Calculated properties

| compound | system | method | remark | electron energy E_max at peak ionization cross section [eV] |
|---|---|---|---|---|
| gaseous BCl(OiPr) | name: chloro(isopropoxo)boron | binary-encounter-Bethe (BEB) theory on G0W0 levels//ωB97X-D3(BJ) | not checked against measurements | 76 |
| gaseous Si(NH3) | name: amminesilicon | binary-encounter-Bethe (BEB) theory on G0W0 levels//ωB97X-D3(BJ) | not checked against measurements | 50 |